At the HSE06 level, Ga on Zr's site next to a vacancy of O in monoclinic ZrO2 (space group P21/c) (in its lowest form at each charge) (remark: not checked against measurements) shows a relaxation volume (charge +2, Fermi level at the valence band top) of -1.8 Å³ and a relaxation volume (charge +2, Fermi level at the conduction band bottom) of -3.0 Å³.
According to HSE06, tantalum on the hafnium site adjacent to silicon on the hafnium site (Ta_{Hf}–Si_{Hf}) in m-hafnium oxide (most favourable atomic arrangement for each defect charge) (remark: not checked against measurements) has a relaxation volume (charge +1, Fermi level at the valence band top) of -5.1 Å³, a relaxation volume (charge +1, Fermi level at the conduction band bottom) of -5.0 Å³, a slope of the formation energy with tensile biaxial strain in the (001) plane (charge +1, Fermi level at the valence band top) of 160 meV/% and a slope of the formation energy with tensile strain under uniaxial stress along [100] (charge +1, Fermi level at the valence band top) of 31 meV/%.
According to DD-r2SCAN, N on O's site next to interstitial H in theta-Al2O3 (space group C2/m) (in its lowest form at each charge) (remark: the pair may not be bound; not checked against measurements) has a relaxation volume (charge +2, Fermi level at the valence band top) of 6.7 Å³, a relaxation volume (charge +2, Fermi level at the conduction band bottom) of 21.1 Å³, a slope of the formation energy with tensile biaxial strain in the (001) plane (charge +2, Fermi level at the valence band top) of -319 meV/% and a slope of the formation energy with tensile strain under uniaxial stress along [100] (charge +2, Fermi level at the valence band top) of -170 meV/%.
According to HSE06, phosphorus on the silicon site adjacent to gallium on the silicon site (P_{Si}–Ga_{Si}) in 4H-silicon carbide (most favourable atomic arrangement for each defect charge) (remark: not checked against measurements) has a relaxation volume (charge 0) of 1.6 Å³, a slope of the formation energy with tensile biaxial strain in the (001) plane (charge 0) of -41 meV/%, a slope of the formation energy with tensile strain under uniaxial stress along [100] (charge 0, minimum over orientations) of -18 meV/% and a slope of the formation energy with tensile strain under uniaxial stress along [100] (charge 0, maximum over orientations) of -15 meV/%.
At the HSE06 level, hydrogen at an interstitial site adjacent to calcium on the aluminum site (H_{i}–Ca_{Al}) in wurtzite aluminum nitride (most favourable atomic arrangement for each defect charge) (remark: not checked against measurements) shows a relaxation volume (charge 0) of 13.7 Å³, a slope of the formation energy with tensile biaxial strain in the (001) plane (charge 0) of -308 meV/% and a slope of the formation energy with tensile strain under uniaxial stress along [100] (charge 0) of -109 meV/%.
According to HSE06, beryllium at an interstitial site adjacent to zinc on the gallium site (Be_{i}–Zn_{Ga}) in wurtzite gallium nitride (space group P63mc) (most favourable atomic arrangement for each defect charge) (remark: not checked against measurements) has a relaxation volume (charge +1, Fermi level at the valence band top) of 6.6 Å³, a relaxation volume (charge +1, Fermi level at the conduction band bottom) of 12.7 Å³, a slope of the formation energy with tensile biaxial strain in the (001) plane (charge +1, Fermi level at the valence band top) of -81 meV/%, a slope of the formation energy with tensile strain under uniaxial stress along [100] (charge +1, Fermi level at the valence band top, minimum over orientations) of -31 meV/% and a slope of the formation energy with tensile strain under uniaxial stress along [100] (charge +1, Fermi level at the valence band top, maximum over orientations) of -21 meV/%.